First-principles data

- tetragonal Ga2SiSe (space group I-42d), +0.5% biaxial strain in the (100) plane: r2SCAN meta-GGA (remark: without LO-TO splitting) ω_max(Γ) 410 cm^-1
- MgCdHg2Se4 (space group Pm): r2SCAN meta-GGA (remark: without LO-TO splitting) ω_max(Γ) 274 cm^-1
- tetragonal CuMgZnAlTe4 (space group I-4): GGA-PBEsol ε_∞ (isotropic average) 8.513, zero-frequency electronic refractive index (directional average) 2.918
- CaFe2Al3 (space group P4/mmm): TM total magnetic moment per atom 0.58 μ_B/atom